First-principles data

[rigid-ion Morse (force field)] ordered Mg0.75Zn0.25O (Cmmm): Hill shear modulus = 103.6 GPa, Young's modulus (Voigt–Reuss–Hill average) = 259.1 GPa, energy difference ΔE with respect to the R-3m phase = 0.45 meV atom⁻¹
[SevenNet-0 (machine-learned potential)] LuPtBi (P4_2/mmc) (remark: without LO-TO splitting): highest optical phonon frequency at Γ = 134 1/cm